Task: estimate the r2SCAN+rVV10 result for one Cl2 molecule in densified SiO2 glass (closest guest–host pair Cl···O at 2.65 Å, in one cell's bottleneck, bounded by a ring of 8 Si plus 8 O and centred 2.12 Å from the nearest atom of the glass without the guest) (remark: the glass is a bond-switching model; for the intact gas, which may also react with the glass; a lower path may be missing).
Answer: hopping distance for the barrier crossing 2.8 Å, largest net host-atom displacement for the hop across the barrier 0.7 Å, energy barrier for that single jump from its higher-energy side at coarser settings 0.84 eV and hopping barrier for that one jump from its deeper minimum, using coarser settings 1.61 eV